We ran the relaxation of a second structure type (r2SCAN) on half-Heusler ScPdBi and found that its DFT bandgap change ΔE_g on going to the ZrBeSi-type phase is -0.25 eV and its ΔV/V_0 (original phase → ZrBeSi-type) is -7.5 %.
When Ag1 In1 Zr1 [F-43m] is calculated with the relaxation of a second structure type (r2SCAN), the DFT bandgap change ΔE_g on going to the ZrBeSi-type phase is -0.12 eV and the ΔV/V_0 (original phase → ZrBeSi-type) is -9.5 %.
When half-Heusler lithium zinc phosphide is calculated with the relaxation of a second structure type (r2SCAN), the DFT bandgap change ΔE_g on going to the ZrBeSi-type phase is 0.25 eV and the ΔV/V_0 (original phase → ZrBeSi-type) is 7.1 %.